First-principles data

| formula | space group | functional | formation enthalpy [eV/atom] |
|---|---|---|---|
| ordered Ti0.5Zr0.5Cu | #99 | DFT-PBEsol | -0.1 |